Simulation summary

[r2SCAN+rVV10] alpha-cristobalite GeO2 (P41212), Se substituting for O, 1 in 16: substitution energy = 3.0 eV
[TM] monoclinic Sn₂Si₄C₅Ge (P2), neutral vacant carbon site (site 2 of 3), 48-atom supercell, elemental reference states (remark: doubtful: it includes the strain energy of another functional's geometry): formation energy = 1.2 eV
[rev-vdW-DF2] orthorhombic Ag₂BiSbSe₄ (Imma), iodine on the selenium site (next to 3 Ag, 1 Bi and 2 Sb), 1 out of 16 (remark: doubtful: it includes the strain energy of another functional's geometry): substitution energy = 0.2 eV
[MACE-MPA-0 (machine-learned potential)] (0001) rhombohedral BaPb₃ surface (R3̄m), 14.3 Å thick film: surface energy = 0.3 J/m2